First-principles data

Measurements on Mn2O3 (Pbca) find a formation enthalpy of -958 kJ/mol (orthorhombic). Calculations on manganese oxide (Mn2O3) (space group Pbca, #61) with r2SCAN+U yield an energy of formation of -2.02 eV/atom.

With r2SCAN meta-GGA, we obtain for Cu2Cr3SbS8 (space group R-3m, #166) an energy of formation of -0.77 eV/atom.